Computed values

## In2Ga2PSb3 (space group R3m)
r2SCAN results
remark: doubtful
density of states within about 0.2 eV of the Fermi energy: 0.016 states/eV per atom